PBE predicts that NiCoVSi<sub>6</sub> (I4mm) ((001) biaxial strain, ε = +3%) has an out-of-plane strain ε<sub>⊥</sub> for the (001) orientation of -3.005 %. AM05 predicts that Mo<sub>3</sub>Hf<sub>3</sub>CN<sub>5</sub> (P3m1) (lattice parameters set to Ti<sub>3</sub>Mo<sub>3</sub>CN<sub>5</sub> values) has a density of electronic states g(E) within roughly 0.4 eV on either side of the Fermi level of 0.388 states/eV per atom.